Computed values

EV93 predicts that a (11-20)-oriented rhombohedral F6KU surface [R-3, rhombohedral] (11.5 Å thick film) has a magnetic moment per atom of 0.1 Bohr magnetons per atom.
DFT-LDA gives tetragonal Al2Co3Cu [P4/mmm, tetragonal] a magnetic moment per atom of 0.1 Bohr magnetons per atom.
HSE06 hybrid DFT gives a (1 0 0)-oriented tetragonal Al4CoGd2Ge2 surface [I4/mmm, tetragonal] (4.1 Å thick film) a magnetic moment per atom of 1.9 Bohr magnetons per atom.
mBEEF predicts that orthorhombic IrO7Y3 [C2221, orthorhombic] (remark: not the ground state) has a magnetic moment per atom of 0.2 Bohr magnetons per atom.